Relaxed structures from a DFT study of randomly placed Ag atoms on Al sites in NiAl (Pm-3m); 11.8 per 100 lattice sites, or 24% of the Al sites

They can include metastable forms, forms that only their symmetry keeps from distorting, and reference structures, such as a clean host or a free molecule. Many lattices were held, and may come from another functional. Learned potentials proposed many of the starting structures, and made any amorphous part.

A periodic cell (25 Ag, 81 Al and 106 Ni atoms), relaxed in PBEsol with the lattice free:
212
Lattice="0.0034 -11.5476 5.7536 2.9379 -5.7929 -11.544 14.5997 2.8803 2.8718" pbc="T T T"
Al 4.442 -7.183 -10.05
Ni 5.973 -8.788 -8.78
Ni 2.962 -8.619 -8.757
Ni 2.892 -5.795 -8.756
Ni 5.943 -5.682 -8.721
Ni 8.718 -5.719 -8.691
Ni 11.769 -5.681 -8.699
Al 10.229 -7.266 -7.374
Al 7.382 -10.178 -7.316
Al 4.419 -10.104 -7.277
Ag 4.487 -7.258 -7.318
Al 7.309 -7.221 -7.262
Al 13.128 -7.2 -7.272
Al 16.064 -4.367 -7.277
Al 10.254 -4.342 -7.312
Al 4.405 -13.036 -7.243
Al 4.323 -4.32 -7.217
Al 7.335 -4.334 -7.228
Al 13.12 -4.323 -7.222
Ni 8.896 -5.795 -5.972
Ni 8.843 -2.939 -5.961
Ni 11.759 -11.713 -5.918
Ni 5.91 -11.603 -5.873
Ni 5.988 -8.793 -5.943
Ni 14.431 -8.697 -5.947
Ni 5.849 -5.691 -5.916
Ni 5.863 -2.949 -5.892
Ni 3.052 -14.49 -5.766
Ni 5.843 -14.402 -5.778
Ni 3.094 -11.566 -5.837
Ni 8.652 -11.576 -5.811
Ni 2.992 -8.694 -5.839
Ni 8.796 -8.694 -5.844
Ni 11.629 -8.546 -5.837
Ni 3.052 -5.897 -5.789
Ni 11.617 -5.787 -5.835
Ni 14.494 -5.697 -5.806
Ni 11.678 -2.978 -5.842
Ni 14.561 -2.997 -5.787
Ni 3.002 -17.239 -5.706
Ni 2.897 -2.747 -5.703
Ag 10.221 -13.02 -4.374
Al 13.161 -12.989 -4.353
Al 10.287 -10.178 -4.387
Ag 13.107 -10.153 -4.35
Al 7.309 -10.062 -4.361
Al 4.479 -7.3 -4.365
Ag 16.041 -7.275 -4.408
Ag 7.307 -7.191 -4.386
Al 10.163 -7.199 -4.396
Al 13.113 -7.239 -4.419
Al 13.048 -4.378 -4.375
Al 4.419 -15.856 -4.32
Al 7.291 -15.821 -4.34
Al 7.326 -12.984 -4.339
Al 4.399 -12.922 -4.287
Ag 4.47 -10.096 -4.304
Ag 16.003 -10.114 -4.346
Ag 1.457 -4.446 -4.337
Ag 7.372 -4.371 -4.303
Al 16.076 -4.373 -4.323
Al 10.167 -4.319 -4.333
Ag 10.239 -1.49 -4.315
Al 13.118 -1.485 -4.304
Ag 16.053 -1.471 -4.287
Ag 4.406 -4.308 -4.244
Ni 2.99 -14.479 -2.962
Ni 8.828 -8.679 -2.951
Ni 11.65 -8.518 -2.971
Ni 14.41 -5.82 -2.966
Ni 14.397 -3.006 -2.957
Ni 8.719 -14.463 -2.869
Ni 11.752 -14.485 -2.899
Ni 5.886 -14.442 -2.928
Ni 6.049 -11.526 -2.869
Ni 8.692 -11.522 -2.91
Ni 11.632 -5.804 -2.915
Ni 2.767 -2.742 -2.901
Ni 14.589 -14.376 -2.826
Ni 11.763 -11.693 -2.814
Ni 14.537 -11.734 -2.831
Ni 2.79 -11.424 -2.845
Ni 2.933 -8.704 -2.776
Ni 14.431 -8.528 -2.809
Ni 2.965 -5.999 -2.827
Ni 8.911 -5.831 -2.754
Ni 11.726 -3.001 -2.807
Ni 5.904 -8.658 -2.726
Ni 5.834 -5.918 -2.736
Ni 5.997 -2.875 -2.693
Ni 8.811 -2.944 -2.66
Al 10.23 -12.969 -1.467
Ag 4.39 -12.912 -1.477
Al 4.412 -10.156 -1.466
Ag 10.304 -10.097 -1.451
Al 13.129 -10.095 -1.489
Ag 16.037 -10.091 -1.505
Al 1.445 -7.295 -1.474
Al 16.066 -7.198 -1.532
Al 1.467 -4.367 -1.485
Ag 16.02 -4.429 -1.506
Al 10.273 -1.467 -1.462
Al 13.146 -13.063 -1.403
Al 7.301 -12.99 -1.417
Al 16.06 -12.97 -1.411
Al 1.414 -10.094 -1.424
Al 7.392 -10.074 -1.433
Al 4.395 -7.264 -1.386
Al 7.379 -7.261 -1.441
Al 10.251 -7.296 -1.405
Al 13.081 -7.195 -1.428
Al 7.34 -4.427 -1.419
Al 10.26 -4.399 -1.399
Al 13.137 -4.397 -1.426
Ag 4.302 -4.33 -1.422
Al 13.184 -1.473 -1.395
Al 1.459 -1.364 -1.411
Ag 4.372 -1.433 -1.39
Al 7.324 -1.346 -1.377
Ni 11.625 0.001 -0.107
Ni 11.828 -11.576 0
Ni 14.482 -11.553 0.005
Ni 2.843 -11.494 0.025
Ni 8.729 -11.5 -0.041
Ni 5.898 -11.422 0.028
Ni 2.919 -8.712 -0.027
Ni 5.875 -8.697 0.007
Ni 14.546 -8.587 0.019
Ni 2.83 -5.904 0.017
Ni 5.924 -5.864 0.038
Ni 8.792 -5.85 0.039
Ni 11.691 -5.807 0.043
Ni 5.957 -3.001 0.014
Ni 8.837 -2.969 -0.015
Ni 11.653 -2.979 -0.023
Ni 8.946 0.057 -0.016
Ni 14.676 0.066 -0.036
Ni 8.747 -8.659 0.088
Ni 11.773 -8.613 0.083
Ni 14.505 -5.835 0.063
Ni 14.532 -3.018 0.074
Ni 2.784 -2.876 0.089
Ni 2.87 0.099 0.077
Ni 5.746 0.145 0.095
Al 4.375 -4.395 1.325
Al 4.444 -13.015 1.439
Ag 7.354 -13.04 1.448
Al 1.42 -12.949 1.409
Al 10.285 -10.16 1.391
Al 1.447 -10.092 1.418
Al 4.355 -10.103 1.402
Al 13.161 -10.094 1.435
Al 16.065 -10.135 1.376
Al 1.474 -7.291 1.428
Al 4.349 -7.263 1.392
Al 7.308 -7.274 1.446
Al 10.276 -7.252 1.433
Al 1.44 -4.367 1.417
Al 10.218 -4.395 1.434
Al 4.397 -1.438 1.371
Ag 7.337 -1.399 1.403
Al 10.259 -1.44 1.415
Al 10.311 1.497 1.427
Al 7.335 -10.128 1.502
Al 13.14 -7.215 1.475
Al 7.334 -4.36 1.48
Al 13.104 -4.328 1.479
Ag 13.125 -1.415 1.48
Ag 13.141 1.47 1.465
Ni 2.869 -11.491 2.817
Ni 5.763 -11.478 2.799
Ni 8.869 -8.653 2.801
Ni 5.742 -8.636 2.808
Ni 5.769 -5.897 2.764
Ni 8.819 -5.917 2.805
Ni 0.172 -5.843 2.835
Ni 2.921 -5.807 2.82
Ni 5.715 -2.901 2.781
Ni 8.885 -2.888 2.815
Ni 8.881 -11.486 2.935
Ni 11.775 -11.5 2.93
Ni 14.506 -11.455 2.891
Ni 2.915 -8.691 2.859
Ni 11.724 -8.676 2.857
Ni 14.587 -8.658 2.859
Ni 11.701 -5.775 2.888
Ni 14.562 -5.784 2.886
Ni 11.545 -3.021 2.888
Ni 14.71 -3.037 2.855
Ni 11.522 0.08 2.934
Ni 14.777 0.067 2.917
Ag 7.304 -4.381 4.233
Al 1.476 -10.083 4.324
Al 4.358 -10.119 4.299
Ag 7.301 -10.057 4.324
Al 10.267 -10.07 4.288
Al 7.272 -7.271 4.31
Al 10.261 -7.252 4.25
Al 4.347 -7.233 4.272
Al 13.158 -7.22 4.302
Al 10.126 -4.382 4.313
Ag 13.137 -1.468 4.274
Al 13.153 -10.073 4.37
Al 13.133 -4.301 4.354
Ni 11.67 -5.866 5.628
Ni 5.667 -8.642 5.735
Ni 11.672 -8.574 5.692
Ni 14.647 -8.573 5.724
Ni 14.64 -5.824 5.713
Ni 8.935 -8.651 5.751
Al 7.325 -10.047 7.134
Al 13.141 -7.195 7.218

A periodic cell (25 Ag, 81 Al and 106 Ni atoms), relaxed in PBEsol with the lattice free:
212
Lattice="-2.8812 5.789 -11.6359 2.8886 -11.5795 -5.8207 -14.4051 -2.8872 0.0035" pbc="T T T"
Al -7.198 -7.288 -16.008
Al -12.983 -7.179 -16.01
Al -4.285 -7.219 -16.048
Ag -4.336 -4.282 -16.012
Al -1.492 -4.266 -15.984
Al -10.08 -7.255 -15.945
Ni -11.588 -5.789 -14.682
Ni -8.481 -5.777 -14.67
Ni -2.83 -5.83 -14.674
Ni -8.557 -2.932 -14.713
Ni -11.632 -8.696 -14.605
Ni -8.587 -8.733 -14.627
Ni -5.845 -5.9 -14.582
Ni 0.029 -5.67 -14.617
Ni -11.473 -2.927 -14.637
Ni -5.827 -2.773 -14.631
Ni -14.465 -5.806 -14.55
Ni -14.504 -2.894 -14.483
Ni -2.819 -2.752 -14.507
Ni -2.862 -0.072 -14.418
Al -13.022 -10.066 -13.102
Al -10.116 -10.013 -13.1
Al -7.241 -7.25 -13.107
Al -12.94 -7.177 -13.081
Ag -10.044 -7.236 -13.114
Al -4.307 -7.159 -13.143
Ag -1.398 -7.196 -13.106
Ag -10.017 -4.382 -13.081
Al -1.522 -4.398 -13.092
Al -7.175 -4.311 -13.084
Ag -4.343 -4.342 -13.121
Ag -10.018 -1.464 -13.054
Al -4.319 1.47 -13.102
Ag -12.931 -4.338 -13.002
Al -15.876 -1.463 -13.031
Al -12.929 -1.52 -13
Ag -7.236 -1.46 -12.986
Al -4.375 -1.49 -13.044
Al -1.42 -1.477 -13.031
Al -7.172 1.467 -13.046
Ni -5.779 -8.652 -11.745
Ni -2.991 -8.596 -11.734
Ni -14.503 0.101 -11.68
Ni -8.529 -8.778 -11.582
Ni -11.591 -8.71 -11.581
Ni 0.119 -8.652 -11.643
Ni -14.553 -5.938 -11.628
Ni -5.804 -5.878 -11.592
Ni 0.05 -5.732 -11.575
Ni -14.589 -2.861 -11.623
Ni -2.862 -2.855 -11.551
Ni -2.9 -0.036 -11.595
Ni -11.537 0.149 -11.624
Ni -5.654 0.062 -11.565
Ni -8.66 2.847 -11.567
Ni -2.848 2.848 -11.566
Ni -14.47 2.935 -11.631
Ni -11.543 2.889 -11.615
Ni -11.48 -5.904 -11.487
Ni -2.942 -5.851 -11.511
Ni -8.499 -5.826 -11.517
Ni -11.375 -2.902 -11.464
Ni -5.748 -2.911 -11.469
Ni -8.625 0.148 -11.491
Ni -5.692 2.788 -11.512
Ni -8.593 -2.976 -11.401
Al -7.102 -10.223 -10.209
Al -12.965 -10.118 -10.185
Al -10.063 -10.132 -10.162
Al -10.007 -7.313 -10.222
Al -7.165 -7.286 -10.178
Al -4.348 -7.31 -10.157
Al -1.435 -7.279 -10.227
Al -12.976 -7.219 -10.173
Al -10.042 -4.438 -10.158
Al -4.341 -4.396 -10.201
Al -1.501 -4.423 -10.188
Al -15.84 -1.397 -10.181
Ag -12.985 -1.415 -10.185
Al -7.172 -1.417 -10.183
Al -15.892 1.496 -10.199
Al -13.034 1.473 -10.198
Al -10.074 1.482 -10.163
Al -7.149 1.478 -10.156
Al -4.287 4.358 -10.199
Ag -4.305 -10.119 -10.131
Ag -13.054 -4.372 -10.147
Al -7.155 -4.402 -10.126
Al -1.438 -1.477 -10.101
Al -10.062 -1.367 -10.142
Al -4.306 -1.448 -10.137
Al -4.287 1.448 -10.142
Ni -11.55 -11.588 -8.814
Ni -11.53 -8.671 -8.828
Ni -8.532 -8.72 -8.8
Ni -0.009 -5.823 -8.758
Ni -0.115 -3.14 -8.762
Ni -8.569 -2.969 -8.763
Ni -2.949 -3.012 -8.776
Ni -11.38 -2.938 -8.811
Ni -8.519 0.108 -8.789
Ni -5.791 2.896 -8.77
Ni -2.835 2.865 -8.786
Ni -8.592 -11.572 -8.733
Ni -5.865 -8.634 -8.693
Ni 0.043 -8.608 -8.675
Ni -11.371 -5.945 -8.742
Ni -8.624 -5.862 -8.712
Ni -5.754 -5.842 -8.715
Ni -2.907 -5.82 -8.734
Ni -5.738 -2.919 -8.738
Ni -14.573 -2.737 -8.715
Ni -5.703 0.023 -8.704
Ni -14.486 0.125 -8.671
Ni -2.927 0.077 -8.733
Ni -11.591 0.204 -8.75
Ni -8.617 2.918 -8.721
Ni -5.781 -11.678 -8.622
Ni -2.804 -8.512 -8.639
Al -12.946 -7.285 -7.368
Ag -13.022 -4.346 -7.377
Al -12.968 -1.389 -7.387
Ag -10.082 -1.353 -7.354
Al -7.184 -1.442 -7.364
Al -1.466 -10.159 -7.281
Al -12.886 -10.125 -7.312
Al 1.454 -10.113 -7.296
Al -10.044 -7.377 -7.273
Al -7.194 -7.268 -7.277
Al -4.355 -7.277 -7.278
Al -1.407 -7.183 -7.279
Al -7.165 -4.383 -7.29
Al -4.345 -4.367 -7.299
Al -10.115 -4.336 -7.28
Ag -1.438 -1.505 -7.258
Al -4.261 -1.45 -7.299
Al -10.063 1.43 -7.299
Al -7.161 1.482 -7.281
Al -1.471 1.479 -7.258
Al -10.104 -12.909 -7.244
Al -7.172 -10.151 -7.234
Ag -10.066 -10.117 -7.238
Ag -4.289 -10.116 -7.246
Al -1.488 -4.37 -7.237
Al -4.319 1.511 -7.221
Ni -11.53 -5.928 -6.019
Ni -8.631 -5.849 -6.026
Ni -8.537 -2.893 -6.041
Ni -11.643 -2.783 -5.968
Ni 0.054 -8.596 -5.917
Ni -5.733 -5.837 -5.881
Ni -2.97 -5.829 -5.913
Ni 0.096 -5.846 -5.926
Ni 0.091 -3.092 -5.896
Ni -5.729 -2.843 -5.918
Ni -5.757 -0.105 -5.931
Ni -8.514 0.047 -5.941
Ni -11.655 0.117 -5.87
Ni -11.505 -14.334 -5.772
Ni -5.79 -11.671 -5.769
Ni -2.923 -11.692 -5.752
Ni 0.108 -11.475 -5.79
Ni -11.646 -8.687 -5.785
Ni -8.487 -8.677 -5.751
Ni -2.849 -8.497 -5.834
Ni -3.02 -2.917 -5.799
Ni -14.428 -2.698 -5.814
Ni -2.871 0.004 -5.792
Ni -14.407 0.069 -5.846
Ni -11.596 -11.566 -5.731
Ni -8.558 -11.607 -5.731
Ni -5.825 -8.601 -5.739
Al -4.248 -10.112 -4.451
Al -10.107 -10.072 -4.365
Al -4.331 -7.18 -4.362
Al -1.414 -7.18 -4.372
Ag -12.952 -4.352 -4.402
Ag -7.275 -4.353 -4.382
Ag -1.417 -4.416 -4.4
Ag -10.133 -4.314 -4.411
Al -4.354 -4.349 -4.402
Ag -10.056 -1.485 -4.444
Al -7.253 -1.499 -4.392
Al -1.359 -1.504 -4.398
Al -12.918 -1.416 -4.386
Al -4.327 -1.422 -4.359
Ag -4.388 1.492 -4.368
Al -1.47 1.495 -4.386
Al -7.149 -10.162 -4.335
Al -12.941 -7.231 -4.331
Ag -10.095 -7.189 -4.344
Al 1.417 -7.21 -4.339
Al -7.236 -7.132 -4.295
Ni -2.937 -2.962 -3.011
Ni -14.399 -2.717 -2.951
Ni -2.8 0.046 -2.994
Ni -2.898 -5.785 -2.858
Ni -5.668 -5.695 -2.925
Ni 0.083 -3.013 -2.856
Ni -5.751 -2.904 -2.899
Ni -5.8 -0.179 -2.922
Ni -11.562 -5.83 -2.694
Ni -8.735 -5.738 -2.703
Ni -8.614 -2.861 -2.711
Ni -11.617 -2.798 -2.747
Al -13.062 -4.287 -1.468
Ag -1.405 -1.463 -1.477
Al -7.169 -4.357 -1.445
Al -10.15 -4.282 -1.43
Al -7.166 -1.467 -1.406
Ag -4.229 -1.458 -1.408
Al -10.11 -1.444 -1.42

A periodic cell (25 Ag, 81 Al and 106 Ni atoms), relaxed in PBEsol with the lattice free:
212
Lattice="-0.01 -5.8295 11.5146 -8.6715 8.7462 5.7657 -11.559 -8.7506 -2.8719" pbc="T T T"
Al -10.16 -7.295 -1.475
Ag -13.071 -7.322 -1.425
Ni -8.608 -6 0.007
Ni -5.8 -2.94 -0.021
Ni -8.551 -2.772 0.012
Ni -11.509 -8.806 0.068
Ni -11.533 -6.005 0.113
Ni -14.515 -5.748 0.145
Al -13.048 -7.359 1.431
Al -4.356 -4.362 1.417
Al -12.941 -4.291 1.364
Ag -10.084 -4.32 1.437
Al -7.206 -1.381 1.443
Al -4.351 -1.447 1.426
Ag -4.3 1.385 1.431
Al -10.114 -7.333 1.499
Al -7.272 -4.355 1.46
Al -15.928 -4.293 1.506
Al -10.077 -1.458 1.459
Al -1.478 -1.5 1.455
Al -13.014 -1.37 1.457
Ni -8.558 -5.974 2.749
Ni -11.7 -5.821 2.743
Ni -14.365 -5.724 2.708
Ni -11.582 -8.876 2.804
Ni -5.76 -5.902 2.797
Ni -5.754 -2.863 2.801
Ni -14.384 -2.835 2.837
Ni -14.548 -0.044 2.813
Ni -8.737 2.832 2.837
Ni -8.623 -8.786 2.858
Ni -2.98 -2.931 2.93
Ni -17.371 -2.78 2.914
Ni -11.668 -2.772 2.905
Ni -8.591 -2.73 2.852
Ni -11.468 -0.022 2.855
Ni -5.668 3.017 2.91
Ni -2.917 -0.179 2.988
Ni -17.304 -0.058 2.969
Ni -8.701 -0.054 2.995
Ni -5.755 -0.128 3.004
Al -7.195 1.469 4.241
Al -13.032 -10.159 4.336
Al -10.129 -10.201 4.334
Ag -13.017 -7.304 4.349
Ag -10.169 -7.256 4.33
Al -7.26 -7.254 4.33
Ag -15.895 -4.379 4.32
Al -13.023 -4.372 4.308
Ag -10.096 -4.38 4.281
Ag -7.213 -4.399 4.308
Al -4.432 -4.377 4.333
Al -15.87 -1.496 4.337
Al -4.354 -1.545 4.348
Al -1.459 -1.527 4.304
Al -13.024 -1.381 4.326
Al -15.857 1.41 4.349
Ag -13.067 1.445 4.292
Al -4.31 1.433 4.313
Al -12.995 4.299 4.265
Ag -7.286 4.416 4.304
Al -10.116 -1.49 4.397
Al -7.201 -1.504 4.361
Al -18.779 -1.404 4.363
Al -10.138 1.461 4.364
Ag -10.112 4.381 4.36
Ni -5.788 -0.069 5.699
Ni -2.895 -0.147 5.651
Ni -8.59 0.05 5.728
Ni -5.8 2.867 5.651
Ni -11.722 5.871 5.736
Ni -8.707 8.628 5.747
Ni -11.677 -11.566 5.785
Ni -8.647 -8.788 5.829
Ni -5.724 -5.906 5.841
Ni -2.911 -2.968 5.773
Ni -14.4 -2.862 5.838
Ni -11.695 -2.9 5.76
Ni -8.583 -2.872 5.825
Ni -17.338 -2.791 5.764
Ni -0.142 -2.844 5.787
Ni -14.497 -0.107 5.825
Ni -17.337 -0.01 5.763
Ni -11.572 0.012 5.783
Ni -8.594 2.73 5.806
Ni -11.627 2.844 5.838
Ni -14.524 3.012 5.793
Ni -14.475 -8.869 5.867
Ni -11.546 -8.865 5.871
Ni -8.634 -5.863 5.914
Ni -14.394 -5.703 5.937
Ni -11.649 -5.696 5.911
Ni -5.734 -2.875 5.868
Ni -8.583 5.991 5.85
Al -15.88 -7.31 7.147
Al -10.124 -7.27 7.148
Al -7.083 1.439 7.143
Al -13.015 -7.28 7.158
Al -7.224 -7.305 7.205
Al -4.351 -7.34 7.184
Al -7.199 -4.395 7.179
Al -1.441 -4.36 7.219
Al -15.96 -4.344 7.199
Al -10.127 -4.313 7.174
Al -18.776 -1.5 7.242
Al -12.992 -1.462 7.242
Al -15.89 -1.441 7.216
Al -7.245 -1.448 7.245
Al -4.323 -1.427 7.2
Al -15.853 1.396 7.181
Al -13.051 1.429 7.165
Ag -4.241 1.492 7.16
Ag -10.094 4.368 7.2
Al -7.193 4.379 7.188
Al -13.006 -10.175 7.266
Al -10.107 -10.245 7.271
Al -4.331 -4.384 7.266
Al -13.023 -4.321 7.331
Ag -10.091 -1.43 7.252
Al -10.144 1.45 7.253
Ni -11.609 -11.693 8.546
Ni -5.785 -2.91 8.535
Ni -8.53 0.145 8.549
Ni -8.517 2.825 8.539
Ni -14.478 -8.68 8.593
Ni -8.643 -8.683 8.587
Ni -11.553 -8.602 8.56
Ni -17.244 -5.962 8.625
Ni -14.534 -5.889 8.59
Ni -11.502 -5.877 8.587
Ni -5.835 -5.891 8.597
Ni -2.844 -5.906 8.585
Ni -8.671 -5.804 8.63
Ni -14.528 -2.854 8.64
Ni -2.85 -2.853 8.611
Ni -5.754 0.005 8.626
Ni -11.742 2.955 8.629
Ni -8.647 5.94 8.631
Ni -8.604 -11.702 8.675
Ni -5.841 -8.728 8.7
Ni -8.653 -3.085 8.657
Ni -11.557 -2.892 8.709
Ni -17.225 -2.777 8.675
Ni -14.444 -0.003 8.676
Ni -11.734 -0.036 8.694
Ni -5.814 2.844 8.703
Al -7.245 -7.292 10.031
Al -4.367 -7.286 10.032
Al -10.05 -1.399 10.029
Ag -10.149 1.482 10.031
Al -10.092 4.322 10.021
Ag -12.962 -10.18 10.131
Ag -10.141 -10.192 10.122
Al -7.312 -10.197 10.101
Al -15.862 -7.301 10.072
Al -10.107 -7.304 10.056
Al -13.023 -7.23 10.067
Al -15.938 -4.388 10.069
Ag -13.035 -4.405 10.111
Al -10.146 -4.405 10.065
Ag -4.343 -4.385 10.089
Al -1.489 -4.403 10.091
Ag -18.765 -4.349 10.101
Al -7.161 -4.331 10.13
Ag -7.253 -1.452 10.086
Al -4.389 -1.469 10.07
Al -15.887 -1.407 10.108
Al -7.243 1.447 10.131
Al -13.002 1.474 10.093
Ag -7.232 4.404 10.134
Al -13.045 -1.535 10.158
Ni -5.833 -6.004 11.424
Ni -2.846 -6.04 11.437
Ni -8.69 -5.87 11.402
Ni -2.904 -2.782 11.441
Ni -17.258 -5.968 11.484
Ni -14.624 -2.967 11.536
Ni -11.418 -2.931 11.518
Ni -8.778 -2.922 11.515
Ni -17.272 -2.767 11.533
Ni -11.585 -0.061 11.483
Ni -14.494 0.074 11.452
Ni -14.485 -8.64 11.579
Ni -11.613 -8.508 11.56
Ni -14.55 -5.856 11.59
Ni -11.485 -5.866 11.575
Ni -5.703 -2.743 11.617
Ni -8.697 0.008 11.632
Ni -5.731 0.042 11.58
Ni -8.75 2.895 11.593
Ni -11.639 3.019 11.561
Ag -18.781 -4.422 12.912
Al -10.038 -4.446 12.935
Ag -7.169 -4.402 12.946
Al -10.189 1.448 12.88
Al -7.226 1.501 12.945
Al -15.931 -7.296 12.978
Al -16.003 -4.4 12.952
Al -13.034 -4.352 12.95
Ag -13.051 -1.516 12.967
Al -10.157 -1.45 13
Al -7.25 -1.47 12.984
Al -15.877 -1.429 12.984
Al -4.25 -1.407 12.989
Ni -11.464 -3.048 14.311
Ni -8.689 0.107 14.261
Ni -5.735 0.059 14.344
Ni -14.638 -2.931 14.402
Ni -11.612 0.088 14.38
Ni -8.813 2.806 14.377
Al -10.122 1.349 15.826
Al -7.24 1.475 15.804
